Simulation summary

We ran r2SCAN+rVV10//rev-vdW-DF2 on Al(CH3CH(CH2)CH3)3 adsorbed on Al-terminated θ-CuAl2(001) precovered with 7.1 Cl per nm² (1.83 nm² cell) (remark: the same calculation in rev-vdW-DF2 missed its lab check on clean surfaces; the surface itself rearranges; it may split as it lands; an adsorbed state may be short-lived; it binds differently on the clean surface) and found that its shift in adsorption energy vs. the clean surface (positive if weaker) is 0.41 eV.